We ran PET-OMat-S (machine-learned potential) on AlCoRu2 in P4/mmm and found that its lowest optical phonon at the zone centre (negative if imaginary) is 76.49 cm⁻¹. We ran MACE-MPA-0 (machine-learned potential) on Cu3V2 in I4/mmm and found that its lowest optical phonon at the zone centre (negative if imaginary) is 98.19 cm⁻¹. We ran SevenNet-l3i5 (machine-learned potential) on Y6O3N2 in C2/m and found that its lowest optical phonon at the zone centre (negative if imaginary) is 120.4 cm⁻¹. When Pb3BeS3Se in Pmmm is calculated with PET-MAD-S 1.6 (machine-learned potential), the lowest optical phonon at the zone centre (negative if imaginary) is -301.6 cm⁻¹. When MoTi3C3N in R3m is calculated with PET-MAD-S 1.6 (machine-learned potential), the lowest optical phonon at the zone centre (negative if imaginary) is 107.8 cm⁻¹. We ran PBEsol on CaPbHgO2Cl2 in Cm and found that its lowest optical phonon at the zone centre (negative if imaginary) is 64.73 cm⁻¹, its mean electronic relative permittivity is 4.665 and its long-wavelength refractive index (mean over directions) is 2.160. When BiCsSSe in R3m is calculated with PET-OMat-S (machine-learned potential), the lowest optical phonon at the zone centre (negative if imaginary) is 38.84 cm⁻¹. When Mn3Co4 in I4mm is calculated with PET-OMat-S (machine-learned potential), the lowest optical phonon at the zone centre (negative if imaginary) is 120.1 cm⁻¹. When C30H32N2O2 in P-1 (at 2 GPa) is calculated with r2SCAN+D3(BJ), the lowest optical phonon at the zone centre (negative if imaginary) is 54.01 cm⁻¹. When bromoform (CHBr3) in P63 (at 3 GPa) is calculated with SevenNet-l3i5+D3(BJ) (machine-learned potential), the lowest optical phonon at the zone centre (negative if imaginary) is 27.47 cm⁻¹. We ran PBEsol on Zr3SiN in Cmcm and found that its lowest optical phonon at the zone centre (negative if imaginary) is 128.6 cm⁻¹. We ran PET-OMAD-S (machine-learned potential) on PtPd2La3Li3Si3 in Imm2 and found that its lowest optical phonon at the zone centre (negative if imaginary) is 29.91 cm⁻¹.